First-principles data

Crystal; Space group; Case; expt.; Functional; Result
tetragonal copper germanide; I4/mmm; -; -; r²SCAN; "shear modulus 49 GPa; Young's modulus 133 GPa"
alpha-silver gallium oxide; R-3m; carriers: electrons; -; a model fitted to full electron-phonon transport (PBEsol, on bands fitted to HSE06's); best power factor with electrons, as a mean over directions, by a model fitted to full matrix elements 7.4 μW/(cm K²)
triclinic Mg4ZrN4; P-1; -; -; r²SCAN; "density 3.53 g/cm³; energy above competing phases 115 meV/atom; cohesive energy 4.63 eV/atom"
monoclinic GeSi2O6; C2; -; -; HSE06; calculated least direct gap 6.22 eV
triclinic TiSnF6; P1; -; -; r²SCAN; calculated least direct gap 3.30 eV
β-B2O3; Cmc21; -; -; r²SCAN; electronic permittivity by r2SCAN 2.89
tetragonal Nb2ZnAl5; P4/mmm; spin-orbit: if heavy; -; phonons alone in r²SCAN, at 300 K; "phonon-limited resistivity at 300 K 30.55 μΩ cm; mean free path of electrons at 300 K in r2SCAN, with any correction for spin-orbit coupling 9.9 nm"
wolframite-type magnesium molybdate; -; -; -; HSE06; "electronic permittivity 4.17; lowest optical vibration at Γ 105 cm⁻¹; highest vibration at Γ, with the longitudinal shift 954 cm⁻¹"
MgHfN2; R-3m; -; -; r²SCAN+rVV10; volume 11.1 Å³ per atom
trigonal calcium metaniobate; P-3; (01-11) face; -; r²SCAN+U; surface energy 0.67 J/m²
tetragonal copper monotelluride; P4/nmm; -; "CuTe (Pmmn): cohesive energy = 578 kJ/mol (heats of formation); CuTe (orthorhombic, Pmmn): density = 7.09 g/cm³ (298 K)"; r²SCAN+rVV10; "density 7.00 g/cm³; energy above competing phases -2 meV/atom; cohesive energy 3.39 eV/atom; states at Fermi level 0.51 per eV per atom"
monoclinic ditellurium pentoxide; C2/c; -; -; the Bethe-Salpeter equation (on r²SCAN's bands); "binding energy of the lowest singlet exciton by the Bethe-Salpeter equation 0.604 eV; height of the first bright exciton above the lowest singlet 0.000 meV; separation of the lowest singlet from the first that isn't dark 0.000 meV; total oscillator strength of the first bright exciton 0.83 per nm³; best-polarised oscillator strength of the first bright exciton 2.5 per nm³; height of the lowest singlet exciton above the lowest triplet 261.1 meV"
orthorhombic KTe2; Immm; -; -; r²SCAN; "least plasma energy over polarisations 0.42 eV; ratio of the second-greatest to the greatest of the three principal plasma energies 0.89; share of sunlight that a flat surface absorbs 32 %; transmittance of daylight through a film 10 nm thick 79 %; plasmonic quality −ε1/ε2 at 633 nm 10.56; reflectance at 633 nm 68 %"
rhombohedral Pd3SnO8; R-3m; temperature: 300; -; Boltzmann equation in PET-MAD, on a structure that the potential relaxed and DFT didn't; "share of the lattice thermal conductivity that is tunnelling between modes at 300 K by the Boltzmann equation in a learned potential 1.00 %; share of the heat-carrying phonons' scattering that is by four-phonon collisions at 300 K by the Boltzmann equation in a learned potential 3.0 %; free path beyond which half of the heat is carried at 300 K by the Boltzmann equation in a learned potential 168.1 nm; lattice thermal conductivity along a at 300 K by the Boltzmann equation in a learned potential 40.26 W/(m K); lattice thermal conductivity along b at 300 K by the Boltzmann equation in a learned potential 40.26 W/(m K); lattice thermal conductivity along c at 300 K by the Boltzmann equation in a learned potential 46.84 W/(m K)"
tetragonal MgZn2As2; I41/acd; -; -; r²SCAN+rVV10; bulk modulus 64 GPa
monoclinic CsBaGaSnTe4; P21/c; -; -; r²SCAN+rVV10; formation energy -0.97 eV per atom